Crystal  Space group  System  Functional  Remark  Result
Li$_2$Ag$_5$  C2/m  (100) slab, 4.9 Å film  PET-OMAD-S (machine-learned potential)  -  surface energy γ 0.98 J m-2
Tc2Al  I4/mmm  neutral Tc vacancy, 27-atom cell  AM05  -  DOS near E$_F$ (about ±0.4 eV) 0.565 states/eV per atom
Ta2WMoS8  Pmm2  neutral S vacancy (site 2 of 4), 24-atom cell, from the pure elements  GGA-PBE  doubtful: it includes the strain energy of another functional's geometry  ΔE$_f$ 2.68 eV
GaAl$_3$N$_4$  Pmc2$_1$  neutral N vacancy (site 1 of 4), 32-atom cell, from the pure elements  LDA  doubtful: it includes the strain energy of another functional's geometry  ΔE$_f$ 6.24 eV